DFT results

compound  case  method  remark  electron barrier [eV]  hole barrier [eV]
La_Co substitutional defect at the interface between CoSi$_{2}$(001) and Si$_{0.5}$Ge$_{0.5}$(001)  at a coverage of 1.62 × 10¹⁴ atoms cm⁻²  hybrid DFT (HSE06)  another sort of site lies lower; a lone dopant may differ; an idealized interface; the same calculation in r2SCAN failed its lab check  0.47  0.46